We ran r2SCAN+D3(BJ) on MgGeN2 (P3m1) (remark: without LO-TO splitting) and found that its highest-frequency Γ mode without LO–TO splitting is 846 cm^-1.
We ran PBE on AlInS4Zn (No. 160) (remark: without LO-TO splitting) and found that its highest-frequency Γ mode without LO–TO splitting is 442 cm^-1.
When BiSb3Te6 (No. 6) is calculated with PBE+D3(BJ) (remark: without LO-TO splitting), the highest-frequency Γ mode without LO–TO splitting is 162 cm^-1.
We ran rVV10 on MoSeTe (No. 186) (remark: without LO-TO splitting) and found that its highest-frequency Γ mode without LO–TO splitting is 302 cm^-1.
When GeLaPt2Si (No. 25) is calculated with PET-OMat-S (machine-learned potential) (remark: without LO-TO splitting), the highest-frequency Γ mode without LO–TO splitting is 323 cm^-1.
When Ga3NPAs (P3m1) is calculated with SevenNet-l3i5 (machine-learned potential) (remark: without LO-TO splitting), the highest-frequency Γ mode without LO–TO splitting is 469 cm^-1.
We ran PET-MAD-S 1.6 (machine-learned potential) on Ge4NbTi (No. 22) (remark: without LO-TO splitting) and found that its highest-frequency Γ mode without LO–TO splitting is 285 cm^-1.
When IrO4W (No. 65) is calculated with PBEsol (remark: without LO-TO splitting), the highest-frequency Γ mode without LO–TO splitting is 753 cm^-1.
When GeSiSn2 (No. 160) is calculated with PBE (remark: without LO-TO splitting), the highest-frequency Γ mode without LO–TO splitting is 352 cm^-1.
When a sheet of 2H-I2Pb (No. 164) (thickness 1 layer) is calculated with CHGNet 0.3.0+D3(BJ) (machine-learned potential) (remark: without LO-TO splitting), the highest-frequency Γ mode without LO–TO splitting is 91 cm^-1.
We ran PET-OMat-S (machine-learned potential) on PbSSeSn (No. 160) (remark: without LO-TO splitting) and found that its highest-frequency Γ mode without LO–TO splitting is 179 cm^-1.
We ran PBEsol on Ga2Al3P4As (R3m) (remark: without LO-TO splitting) and found that its highest-frequency Γ mode without LO–TO splitting is 453 cm^-1.
We ran PBEsol on Li2NbO6Ta (No. 38) (remark: without LO-TO splitting) and found that its highest-frequency Γ mode without LO–TO splitting is 879 cm^-1.
We ran PBE on GeNi2Si (No. 11) (remark: without LO-TO splitting) and found that its highest-frequency Γ mode without LO–TO splitting is 380 cm^-1.
We ran SevenNet-0 (machine-learned potential) on CN5Ti6 (No. 12) (remark: without LO-TO splitting) and found that its highest-frequency Γ mode without LO–TO splitting is 592 cm^-1.
When MgZnCl4 (C2/m) is calculated with PET-OMAD-S+D3(BJ) (machine-learned potential) (remark: without LO-TO splitting), the highest-frequency Γ mode without LO–TO splitting is 333 cm^-1.
We ran PET-OMat-S (machine-learned potential) on Ga4NiZn (No. 12) (remark: without LO-TO splitting) and found that its highest-frequency Γ mode without LO–TO splitting is 235 cm^-1.
We ran SevenNet-l3i5 (machine-learned potential) on AlIrMnTa (No. 216) (remark: without LO-TO splitting) and found that its highest-frequency Γ mode without LO–TO splitting is 248 cm^-1.
We ran PBE on AsIn5P3Sb (No. 160) (remark: without LO-TO splitting) and found that its highest-frequency Γ mode without LO–TO splitting is 303 cm^-1.
When CHfN2Zr2 (No. 71) is calculated with PET-MAD-S 1.6 (machine-learned potential) (remark: without LO-TO splitting), the highest-frequency Γ mode without LO–TO splitting is 556 cm^-1.
We ran MACE-MPA-0 (machine-learned potential) on Ba2GeSi (Amm2) (remark: without LO-TO splitting) and found that its highest-frequency Γ mode without LO–TO splitting is 223 cm^-1.
When PtSi2Ti (No. 31) is calculated with SevenNet-l3i5 (machine-learned potential) (remark: without LO-TO splitting), the highest-frequency Γ mode without LO–TO splitting is 384 cm^-1.
We ran MACE-MPA-0 (machine-learned potential) on Al2NbNi (No. 119) (remark: without LO-TO splitting) and found that its highest-frequency Γ mode without LO–TO splitting is 354 cm^-1.
We ran PBE on CuGaSeTe (Cc) (remark: without LO-TO splitting) and found that its highest-frequency Γ mode without LO–TO splitting is 224 cm^-1.